compound	symmetry	case	method	remark	result
Sn on Ta's site in amorphous Ta50N32O18	-	mean over sites	DFT-r2SCAN	a learned potential made the glass	net Bader charge of Sn 0.38 e; V_Bader(Sn) 17.1 Å3; magnetic moment on Sn 0.0 Bohr magnetons; shortest Sn–X distance (X = any atom) 2.22 Å
TiSi2	Fddd	Sn migration by the vacancy mechanism, on Si's site, paired with a vacancy of Si, axes a < b < c	DFT-r2SCAN	-	Q_B(Sn, TS) from Bader charge analysis -0.28 e; m_Sn at the TS 0.0 Bohr magnetons; relaxation volume at the saddle point 13.6 Å3; closest Sn-Ti contact in the saddle-point configuration 2.64 Å; closest Sn-Si contact in the saddle-point configuration 2.65 Å
Sn on free-standing 1L h-BN with an H-passivated single-ring hexavacancy, one H on each of its 6 edge atoms	-	where it lands	r2SCAN+rVV10	-	net Bader charge of Sn 0.02 e; Hirshfeld magnetic moment of Sn 1.66 Bohr magnetons; net spin moment 2 Bohr magnetons; r_min(Sn–N) 2.55 Å
Sn adatom on a free-standing GaS monolayer containing a single top-layer S vacancy	-	where it lands from below	r2SCAN+rVV10	-	net Bader charge of Sn 0.67 e; Hirshfeld magnetic moment of Sn 0.73 Bohr magnetons; net spin moment 0 Bohr magnetons; r_min(Sn–S) 2.66 Å
rutile SnO2	P42/mnm	Hg on Sn's site, charge -2, atom: Sn with 6 O at 1.98 to 2.09 Å, 3.2 Å from the defect	DFT-r2SCAN	-	net Bader charge on Sn in the ground state 2.58 e; change in Sn Bader charge relative to the perfect crystal 0.00 e
Ru	No. 194	tin on a ruthenium site at a coherent twin boundary (CTB) on (10-11)	DFT-r2SCAN	-	Sn Bader charge, tighter site in the fault plane 0.59 e; distance from Sn to its nearest atom, on the tighter site in the fault plane 2.621 Å; Bader charge of Sn far from the fault 0.63 e; nearest-neighbor distance of Sn far from the fault 2.716 Å; V_rel (far from the fault) 6.0 Å3
alpha-SnO	-	oxygen–tin divacancy (V_{O}–V_{Sn}), charge 0, atom: Sn with 4 O at 2.13 to 2.47 Å, 4.3 Å from the defect	DFT-r2SCAN	-	net Bader charge on Sn in the ground state 1.30 e; change in Sn Bader charge relative to the perfect crystal -0.02 e
α-quartz SiO2	P3221	As on Si's site next to Sn on Si's site, charge +1, atom: Sn with 4 O at 1.89 to 2.00 Å, part of the defect	DFT-r2SCAN	-	net Bader charge on Sn in the ground state 2.53 e
gaseous tin tetrachloride (SnCl4)	-	Sn atom (bonded to 4 Cl), isolated molecule	r2SCAN on r2SCAN+rVV10 geometries	-	net Bader charge of the tin atom in the ground state 2.03 e; Bader charge on Sn in the core-hole state, including the charge of the hole 2.21 e
zinc-blende GaAs	F-43m	Sn on Ga's site next to a vacancy of Ga, charge -2, atom: Sn with 4 As at 2.59 to 2.63 Å, part of the defect	DFT-r2SCAN	-	net Bader charge on Sn in the ground state 0.77 e
single Sn atom on freestanding 1T-TiS2 monolayer with one S vacancy in the top S layer	-	where it lands from below	r2SCAN+rVV10	-	net Bader charge of Sn 1.09 e; r_min(Sn–S) 2.57 Å; r_min(Sn–Ti) 3.16 Å
Ag	No. 225	Sn replacing Ag at the peak of the γ-surface path for a 1/6[11-2] displacement on (111)	DFT-r2SCAN	-	Bader charge of Sn at the site nearest the fault plane 0.30 e; d_min(Sn–X) at the site nearest the fault plane, X = any neighboring atom 2.875 Å; Bader charge of Sn far from the fault 0.30 e; nearest-neighbor distance of Sn far from the fault 2.933 Å; V_rel (far from the fault) 5.8 Å3
2×1-reconstructed Si(100) slab with both atoms of every dimer singly Cl-terminated	-	Sn atom (in C4H12N2Sn; bonded to 2 N, and to 2 Cl of the surface) of reacted Sn(NMe2)4 (split into C4H12Cl2N2Sn (with Cl2 from the slab, with no bond to the surface) and 2 × C2H6N (on Si)), coverage 0.85 per nm²	r2SCAN on r2SCAN+rVV10 geometries	other products may be lower; less sure, as electrons probably drifted into a level that the hole pulls down	Bader charge on Sn in the core-hole state, including the charge of the hole 2.18 e; change in adsorbate Bader electron population from the ground state to the core-hole state (overestimates electron transfer) 0.43
AlN	No. 216	N-site Sn at the (111) ISF, charge -1	r2SCAN (VASP)	-	Bader charge of Sn at the site nearest the fault plane -2.6 e; minimum Sn–Al separation for the site nearest the fault plane 2.315 Å; off-site shift Δr(Sn) at the site closest to the fault 0.02 Å; Bader charge of Sn far from the fault -2.5 e; smallest tin–aluminum separation well away from the fault 2.310 Å; distance of the Sn atom from its ideal site in the bulk-like region far from the fault 0.00 Å
cubic Y2O3	Ia-3	Sn on Y's site, charge -1, on the Y site with 6 O at 2.28 Å, atom: Sn with 6 O at 2.37 to 2.55 Å, part of the defect	DFT-r2SCAN	-	net Bader charge on Sn in the ground state 1.39 e
one Sn atom on suspended single-layer 1H-MoSe2 with a vacancy cluster of one Mo plus three nearest-neighbour Se atoms, cut from the top face	-	where it lands from above	r2SCAN+rVV10	-	net Bader charge of Sn 0.51 e; Hirshfeld magnetic moment of Sn 0.19 Bohr magnetons; net spin moment 2 Bohr magnetons; r_min(Sn–Mo) 2.89 Å
Nb	No. 229	tin on a niobium site at a coherent twin boundary (CTB) on (112), after sliding sideways from the ideal structure	DFT-r2SCAN	-	Bader charge of Sn at the site nearest the fault plane -0.91 e; d_min(Sn–X) at the site nearest the fault plane, X = any neighboring atom 2.899 Å; Bader charge of Sn far from the fault -0.92 e; nearest-neighbor distance of Sn far from the fault 2.939 Å; V_rel (far from the fault) 2.8 Å3
GaN	No. 186	Sn_Ga at the (0001) I2 stacking fault, charge +1	DFT-r2SCAN	-	Bader charge of Sn at the site nearest the fault plane 2.03 e; d_min(Sn–X) at the site nearest the fault plane, X = any neighboring atom 2.045 Å; Bader charge of Sn far from the fault 2.05 e; nearest-neighbor distance of Sn far from the fault 2.043 Å
InGaZnO4	P2/m	Sn on In's site next to a vacancy of In, Ga and Zn ordered in rows, charge -2, on the In site with 6 O at 2.15 to 2.21 Å and the In site with 6 O at 2.17 to 2.23 Å, atom: Sn with 6 O at 1.99 to 2.19 Å, part of the defect	DFT-r2SCAN	-	net Bader charge on Sn in the ground state 2.50 e
added Sn atom in a-InGaZnO4	-	charge +4, mean over cells	DFT-r2SCAN	a learned potential made the glass	Bader charge of Sn at the transition state of migration 2.48 e; net spin moment at the transition state of migration 0 Bohr magnetons; distance between Sn and the closest neighboring atom in the activated state of migration 1.96 Å; transition-state strain energy of the glass matrix for migration 9.28 eV
added Sn atom in a-Ta50Si20N30	-	relaxed from the largest voids, mean over sites	DFT-r2SCAN	a learned potential made the glass	Bader charge of Sn at its equilibrium site -0.36 e; QTAIM atomic volume of Sn at the equilibrium position 21.0 Å3; magnetic moment of Sn at rest 0.0 Bohr magnetons; equilibrium distance between Sn and the closest atom 2.60 Å
β-Ga2O3	No. 12	Sn–vacancy defect pair (Sn_{Ga}–V_{O}), charge +1, on the O site with 3 Ga at 1.84 to 1.94 Å and the Ga site with 4 O at 1.84 to 1.87 Å, atom: Sn with 3 O at 2.05 to 2.08 Å, part of the defect	DFT-r2SCAN	-	net Bader charge on Sn in the ground state 1.42 e
monoclinic HfO2	-	Sn-on-Hf substitution (Sn_{Hf}), charge -2, atom: Sn with 7 O at 2.14 to 2.60 Å, part of the defect	DFT-r2SCAN	-	net Bader charge on Sn in the ground state 1.53 e
Sn_Ta in a-Ru50Ta50	-	mean over sites	DFT-r2SCAN	a learned potential made the glass	net Bader charge of Sn 0.10 e; V_Bader(Sn) 17.9 Å3; magnetic moment on Sn 0.0 Bohr magnetons; shortest Sn–X distance (X = any atom) 2.71 Å
RuAl	No. 221	Sn diffusion via vacancies, on Ru's site, paired with a vacancy of Ru	DFT-r2SCAN	-	net atomic charge of Sn from Bader analysis, lowest-energy state -0.53 e; magnetic moment of the tin atom in the minimum-energy configuration 0.0 Bohr magnetons; defect relaxation volume in the ground state 7.8 Å3; d_min(Sn-Al) in the lowest-energy configuration 2.75 Å; d_min(Sn-Ru) in the lowest-energy configuration 2.81 Å
Rh	No. 225	tin on a rhodium site at a coherent twin boundary (CTB) on (111)	DFT-r2SCAN	-	Bader charge of Sn at the site nearest the fault plane 0.89 e; d_min(Sn–X) at the site nearest the fault plane, X = any neighboring atom 2.725 Å; Bader charge of Sn far from the fault 0.90 e; nearest-neighbor distance of Sn far from the fault 2.722 Å; V_rel (far from the fault) 5.4 Å3
one Sn adatom on unsupported graphene with a double vacancy whose 4 dangling bonds are each capped by one H	-	where it lands	r2SCAN+rVV10	-	net Bader charge of Sn 0.74 e; Hirshfeld magnetic moment of Sn 0.00 Bohr magnetons; net spin moment 0 Bohr magnetons; r_min(Sn–C) 2.41 Å
InP	No. 216	Sn substituting for P at the (110) antiphase boundary, after sliding sideways from the ideal structure, charge -1	DFT-r2SCAN	-	Bader charge of Sn at the site nearest the fault plane 0.01 e; d_min(Sn–X) at the site nearest the fault plane, X = any neighboring atom 2.518 Å; Bader charge of Sn far from the fault -0.32 e; nearest-neighbor distance of Sn far from the fault 2.687 Å